short-circuited TiN(111)/wz-Al0.67Sc0.33N(0001)/TiN(111) heterostructure with each electrode terminated by its Ti plane, 8 cation planes thick, ordered alloy with zigzag chains of the rarer cation, rock-salt TiN strained to fit the film, abrupt single-domain model, with Ta in place of the metal of the electrode's first plane at its top interface / TASK on r2SCAN+rVV10 geometries (remark: not checked against measurements; the electrode is strained by up to 5.6%; an electrode reconstructed) / difference between the polarities in the two interfaces' mean electron barrier (polarized up minus down) -0.15 eV
short-circuited Mo(110)/Pca2_1-Hf0.5Zr0.5O2(001)/Mo(110) heterostructure, 8 cation planes thick, ordered alloy, bcc Mo strained to fit the film, single domain, polarization counted from cubic fluorite, with Sn in place of all the outermost cations at its top interface / PBEsol on r2SCAN+rVV10 geometries (remark: not checked against measurements; an interface reacted) / difference between the polarities in the two interfaces' mean electron barrier (polarized up minus down) -0.24 eV / energy difference between the polarities (polarized up minus down) -0.75 J/m²
short-circuited Mo(110)/Pca2_1-ZrO2(001)/Mo(110) heterostructure, 8 cation planes thick, bcc Mo strained to fit the film, abrupt single-domain model, polarization counted from cubic fluorite, with 1/2 N added for each outermost cation at its top interface / r2SCAN+rVV10 (remark: not checked against measurements) / difference between the polarities in the two interfaces' mean electron barrier (polarized up minus down) -0.38 eV / energy difference between the polarities (polarized up minus down) 0.04 J/m² / voltage on the top electrode that makes both polarities equally stable (to first order) -0.04 V
polar o-phase (Pca21) Hf0.5Zr0.5O2 (001) layer between two grounded Si-terminated CoSi2 (001) contacts, 8 cation planes thick, ordered alloy, fluorite-type CoSi2 strained to fit the film, abrupt single-domain model, polarization counted from cubic fluorite, with 1/2 O removed and 1/2 F added for each outermost cation at its top interface / PBEsol on r2SCAN+rVV10 geometries (remark: not checked against measurements; the electrode is strained by up to 5.1%) / difference between the polarities in the two interfaces' mean electron barrier (polarized up minus down) 0.34 eV / energy difference between the polarities (polarized up minus down) -0.12 J/m²
a shorted capacitor of tetragonal (P4mm) PbZr0.5Ti0.5O3 (001) between Au(001) electrodes, 16 cation planes thick, ending in (Zr,Ti)O2 below and PbO above, ordered alloy, fcc Au strained to fit the film, abrupt single-domain model / RPBE on r2SCAN+rVV10 geometries (remark: not checked against measurements; sensitive to the k-mesh) / difference between the polarities in the two interfaces' mean electron barrier (polarized up minus down) -0.09 eV
ferroelectric t-PbZr0.5Ti0.5O3(001) (P4mm) between (001)-oriented chromium plates with no voltage across them, 16 cation planes thick, ending in (Zr,Ti)O2 below and PbO above, ordered alloy, bcc Cr strained to fit the film, abrupt single-domain model / RPBE on r2SCAN+rVV10 geometries (remark: not checked against measurements; sensitive to spin; a band edge may be pinned at the Fermi level; carriers spilled into the film in r2SCAN+rVV10, so barriers and fields reflect a pinned band edge, not the interface; electrons in the film probably pin an interface's barrier) / difference between the polarities in the two interfaces' mean electron barrier (polarized up minus down) 0.29 eV
a shorted capacitor of polar (Pca21) Hf0.5Zr0.5O2 (111) between Ir(111) electrodes, 6 cation planes thick, ordered alloy, fcc Ir strained to fit the film, abrupt single-domain model, polarization counted from cubic fluorite, with 1/2 O added and 1/2 H added for each outermost cation at its top interface / r2SCAN+rVV10 (remark: not checked against measurements) / difference between the polarities in the two interfaces' mean electron barrier (polarized up minus down) 0.13 eV / energy difference between the polarities (polarized up minus down) -0.35 J/m² / voltage on the top electrode that makes both polarities equally stable (to first order) 0.49 V
short-circuited Ru(0001)/Pca2_1-Hf0.5Zr0.5O2(111)/Ru(0001) heterostructure, 6 cation planes thick, ordered alloy, hcp Ru strained to fit the film, abrupt single-domain model, polarization counted from cubic fluorite, with Zr in place of all the outermost cations at its top interface / TASK on r2SCAN+rVV10 geometries (remark: not checked against measurements) / difference between the polarities in the two interfaces' mean electron barrier (polarized up minus down) 0.04 eV